{"formula": "Na4CdOF4", "sg": "P4/mmm, no. 123", "case": "temperature: 300", "xc": "PET-OMAD, anharmonic (SCPH), on a structure that the potential relaxed and DFT didn't", "static ω_min in the supercell (SCPH, ML potential, T = 300 K) [cm^-1]": 37, "SCPH static frequency of the lowest cell-doubling phonon at 300 K with an MLIP [cm^-1]": 82, "static frequency of the lowest-lying zone-centre optic mode, provided it is polar, at 300 K by SCPH with a machine-learning interatomic potential [cm^-1]": 37, "lattice anharmonicity σ for thermal plus zero-point displacements at 300 K by SCPH with a machine-learning force field": 0.33, "SCPH phonon free energy at 300 K using a machine learning interatomic potential [meV/atom]": 2.6, "temperature above which the structure is dynamically stable by SCPH with a machine-learning interatomic potential [K]": 0.0}
{"formula": "TaTc2O9", "sg": "P-3m1", "case": "temperature: 300", "xc": "PET-MAD, anharmonic (SCPH), on a structure that the potential relaxed and DFT didn't", "static ω_min in the supercell (SCPH, ML potential, T = 300 K) [cm^-1]": -48, "SCPH static frequency of the lowest cell-doubling phonon at 300 K with an MLIP [cm^-1]": -45, "static frequency of the lowest-lying zone-centre optic mode, provided it is polar, at 300 K by SCPH with a machine-learning interatomic potential [cm^-1]": 118, "lattice anharmonicity σ for thermal plus zero-point displacements at 300 K by SCPH with a machine-learning force field": 0.49, "anharmonicity score at 300 K for classical nuclei from SCPH with an ML potential": 0.53}